Task: estimate the optB88-vdW//rev-vdW-DF2 result for the decomposition Mo((CH3)3CN)2(N(CH3)2)2(a) → Mo(CH3C(CH2)(CH3)N)((CH3)3CN)(N(CH3)2)2(a) + H(a) on pre-covered Mo(321), 9.0 NH nm⁻² (in-plane cell area 1.67 nm²) (remark: the same calculation in rev-vdW-DF2 missed its lab check on clean surfaces' barriers; the barrier may be far too high, as the path may not begin at the reactant's lowest pose; the search may have missed a lower arrangement of the layer; the clean surface was searched harder than the layer; it binds differently on the clean surface).
Answer: coverage-induced shift of the transition-state energy from its clean-surface value, both relative to the gas phase 3.96 eV